| Crystal | Space group | System | Functional | Remark | Result |
|---|---|---|---|---|---|
| RaZnPF | P4/nmm | - | hybrid DFT (HSE06) | - | a 4.216 Å; lattice parameter c 9.785 Å; crystal density 6.518 g/cc; avg. NN distance r$_{NN}$ 2.609 Å; shortest interatomic distance d$_{min}$ 2.521 Å |
| Mg$_3$ZnGa$_4$ | P$\bar{1}$ | Ga$_{\mathrm{Zn}}$ (q = 0), supercell of 32 atoms | vdW-DF2 | - | mean density of states in a window of roughly ±0.4 eV centred on E$_F$ 0.368 states/eV per atom |
| CaPdAlSi$_2$ | I$\bar{4}$m2 | (100)-oriented surface, slab thickness = 4.1 Å | N12 | - | computed VBM–CBM gap 0.00 eV |
| Cd$_3$Hg$_3$S$_2$Te$_4$ | Pm | Sb$_{\mathrm{Te}}$ (site 3 of 4), 1 of 8 replaced | MACE-MPA-0 (machine-learned potential) | - | substitution energy 1.15 eV |
| tetragonal yttrium dicarbide | I4/mmm | S$_{\mathrm{C}}$, 10% S substitution | r2SCAN+SOC | - | mean density of states in a window of roughly ±0.4 eV centred on E$_F$ 0.215 states/eV per atom |
| Pt$_3$Ni$_4$ | R$\bar{3}$m | - | PET-OMat-S (machine-learned potential) | - | V/N 13.2 Å³/atom |
| Au$_2$Cl$_3$F | C2 | - | r2SCAN+D3(BJ) | - | V/N 22.4 Å³/atom |
| ScNi$_2$P$_2$ | P$\bar{3}$m1 | P$_{\mathrm{i}}$ (q = 0), 30 atoms per supercell, pure elements as reference | hybrid DFT (HSE06) | doubtful: it includes the strain energy of another functional's geometry | ΔE$_f$ 0.93 eV |